{"formula": "amorphous InGaZnO4 (a-InGaZnO4)", "case": "O atom (bonded to 3 In and 1 Ga; 2.28 Å from the defect) at an O vacancy (charge +2; the missing O was bonded to 3 In and 1 Ga; nearest metals Ga at 2.1 Å, In at 2.3 Å, In at 2.4 Å, In at 2.5 Å and Zn at 3.1 Å)", "xc": "r2SCAN", "remark": "not checked against measurements; a learned potential made the glass; includes a lasting rearrangement of the glass; without the cell's charged background, about 0.2 eV higher per unit of positive charge; with the core hole its sign may differ", "O 1s binding energy shift in the initial-state approximation, relative to the O mean in the pristine film [eV]": 0.33, "O 1s binding energy shift without final-state effects, relative to the same atom in the absence of the defect [eV]": 0.51}